Simulation summary

r²SCAN+rVV10//rev-vdW-DF2 run on reaction Ni(Me-amd)2* → Ni(Me-amd)* + Me-amd* on Ni-terminated δ-Ni2Si(100) (axes b < a < c) precovered with 6.4 CH3 per nm², 1.57 nm² cell, Me-amd: N,N'-dimethylacetamidinate (remark: the same calculation in rev-vdW-DF2 missed its lab check on clean surfaces' barriers; the surface itself rearranges; the layer rearranges into a higher form than its reference, and a lower one may exist; the barrier may be too high, as the path starts above the reactants' lowest state; the saddle has no imaginary mode on a rigid slab; DFT didn't follow the whole path; the saddle is mainly another motion than the bond's breaking) finished: activation barrier relative to the adsorbed reactant = 0.78 eV